- Ag2Au2Pd in Pmmm, #47, m/n superlattice, m = 1, n = 1: EAM (force field) V/N 16.4 Å^3/atom